Calculations on the (010) surface of LaYFe2CGe2 (Cm) (4.0 Å film) with vdW-DF3-opt2 yield a theoretical band gap E_g of 0.0 eV. With HISS, we obtain for the (101) surface of Ti3Ru2Pt (P4/mmm) (11.7 Å film) a theoretical band gap E_g of 0.0 eV. With DFT-HSE06, we obtain for the (001) tetragonal ordered Cs₀.₂Rb₀.₈Br surface (I4/mmm) (17.3 Å film) a theoretical band gap E_g of 5.3 eV. With DFT-HSE06, we obtain for the (110) tetragonal Ti₃TaRu₂ surface (P4/mmm) (4.3 Å film) a theoretical band gap E_g of 0.0 eV. Calculations on monoclinic MnFePt₂Ni₈ (C2/m) with DFT-HSE06 yield a theoretical band gap E_g of 0.0 eV. Calculations on the (10-10) hexagonal Ag₅Se surface (P-62m) (13.1 Å film) with AM05 yield a theoretical band gap E_g of 0.0 eV. With DFT-HSE06, we obtain for orthorhombic InGaNAs (Pmc2₁) a theoretical band gap E_g of 0.4 eV. Calculations on rhombohedral AgInSn (R3m) with HSE12s yield a theoretical band gap E_g of 0.0 eV. Calculations on the (110) tetragonal La₂ScZn surface (P4mm) (5.0 Å film) with DFT-HSE06 yield a theoretical band gap E_g of 0.0 eV. Calculations on monoclinic MgCd₂Se₃ (C2/m) with DFT-HSE06 yield a theoretical band gap E_g of 0.8 eV. Calculations on In2Al8N8SbAs (P-4) with mBEEF yield a theoretical band gap E_g of 1.6 eV. Calculations on the (010) monoclinic Be₂Zn₃SSe₄ surface (Cm) (7.6 Å film) with HISS yield a theoretical band gap E_g of 4.0 eV. With HSE03, we obtain for tetragonal BaSr₈Ca₄ (I4/m) a theoretical band gap E_g of 0.0 eV. With DFT-HSE06, we obtain for the (101) surface of Ti5Zn4Al (P4/mmm) (8.3 Å film) a theoretical band gap E_g of 0.0 eV. With DFT-r2SCAN, we obtain for Nb6Ni7 (R-3m) a theoretical band gap E_g of 0.0 eV. Calculations on tetragonal BaRhIrSn₂ (I-4m2) with DFT-HSE06 yield a theoretical band gap E_g of 0.0 eV. With DFT-r2SCAN, we obtain for cubic Sc₄P₃Se (Pm-3m) a theoretical band gap E_g of 0.0 eV. Calculations on the (101) tetragonal IrNi₅Zn₄ surface (P4/mmm) (10.4 Å film) with vdW-DF2 yield a theoretical band gap E_g of 0.0 eV. With DFT-HSE06, we obtain for the (11-20) rhombohedral ordered Hg₀.₆Zn₀.₄Te surface (R3m) (4.5 Å film) a theoretical band gap E_g of 2.3 eV. With DFT-r2SCAN, we obtain for the (010) monoclinic Pb₃S₂Se surface (P2₁/m) (6.0 Å film) a theoretical band gap E_g of 1.9 eV. With DFT-HSE06, we obtain for orthorhombic ordered Cd₀.₇₅Hg₀.₂₅Se₀.₅S₀.₅ (Amm2) a theoretical band gap E_g of 1.2 eV. Calculations on the (11-20) trigonal NiPtBi₂ surface (P-3m1) (10.7 Å film) with DFT-PBEsol yield a theoretical band gap E_g of 0.0 eV. With HSE03, we obtain for the (10-10) trigonal LaScNi₂Sn₂ surface (P-3m1) (15.3 Å film) a theoretical band gap E_g of 0.0 eV. Calculations on monoclinic PtAg₂ (P2/m) with HISS yield a theoretical band gap E_g of 0.0 eV. Calculations on orthorhombic triiron boride (Fe₃B) (Pnma) with HSE12s yield a theoretical band gap E_g of 0.0 eV. Calculations on Cd4SeSTe2 (Pm) with PBEsol0 yield a theoretical band gap E_g of 1.5 eV. Calculations on the (11-20) surface of CoOsF6 (R-3) (10.4 Å film) with DFT-HSE06 yield a theoretical band gap E_g of 1.6 eV. With DFT-HSE06, we obtain for the (10-10) surface of Co3AuSn2 (P-3m1) (14.9 Å film) a theoretical band gap E_g of 0.0 eV. With mBEEF, we obtain for the (100) monoclinic TaPt₅ surface (C2/m) (12.6 Å film) a theoretical band gap E_g of 0.0 eV. Calculations on the (010) monoclinic InAl₂As₃ surface (Cc) (18.5 Å film) with HSE03 yield a theoretical band gap E_g of 1.5 eV. Calculations on the (010) orthorhombic Sc₅Bi surface (Cmmm) (20.9 Å film) with DFT-HSE06 yield a theoretical band gap E_g of 0.0 eV. With DFT-HSE06, we obtain for the (110) cubic Ba₂IrO₆ surface (Fm-3m) (11.4 Å film) a theoretical band gap E_g of 0.0 eV.